HSE06 + SOC run on Cd0.25Zn0.75O/Mg0.3125Cd0.25Zn0.4375O on Cd0.25Zn0.75O(0001) (remark: this method failed a lab check: barrier for holes) finished: hole barrier from the first layer into the second = 0.222 eV
r2SCAN+rVV10 run on cubic SrTiO3(100)/tetragonal CaHCl(001) interface finished: work of separation = 0.579 J/m², shortest distance across = 2.69 Å, interface dipole = 0.798 eV
r2SCAN+rVV10 with HSE06 band edges run on Zn(0001)/wolframite-structured MgWO4(−111) finished: electron barrier = 0.463 eV
r2SCAN+rVV10 with HSE06 band edges run on Fm-3m NbN(100) on Ibam SiS2(010) (remark: this method failed a lab check: a barrier's change between two metals on one substrate) finished: electron barrier = 0.402 eV, hole barrier = 3.47 eV
r2SCAN+rVV10 run on body-centered cubic Na(110)/B1 HoAs(100) interface finished: work of separation = 0.694 J/m², shortest distance across = 2.87 Å, contact potential = -1.10 eV
r2SCAN+rVV10 run on orthorhombic PtSi(100)/hexagonal AuSn(10-11) interface finished: work of separation = 1.99 J/m², shortest distance across = 2.42 Å, contact potential = 0.717 eV
evGW0 run on Ruddlesden–Popper Sn2Ba3O7 finished: theoretical band gap = 4.20 eV
HSE06 with r2SCAN's spin-orbit shift run on CaI2/CdPSe3 vdW heterojunction finished: theoretical lower sheet's gap = 2.37 eV, theoretical upper sheet's gap = 4.65 eV
r2SCAN+rVV10 run on monoclinic Ba3As14(010)/orthorhombic MgGeN2(100) interface finished: work of separation = 0.929 J/m², shortest distance across = 1.85 Å, interface dipole = 0.498 eV
r2SCAN+rVV10 run on P63/mmc Re(0001) on R-3m AgScO2(11-20), fit 4 finished: shortest distance across = 2.03 Å, interface dipole = 1.66 eV
r2SCAN+rVV10 run on Pnma TiSi(001) on P63/mmc CuS(0001) finished: work of separation = 2.48 J/m², shortest distance across = 2.25 Å, contact potential = -1.63 eV
r2SCAN+rVV10 with HSE06 band edges run on film of hexagonal TaS2(0001) on 3R-CuCrO2(11-20) (remark: this method failed a lab check: a barrier's change between two metals on one substrate) finished: electron barrier = 2.21 eV, hole barrier = 1.05 eV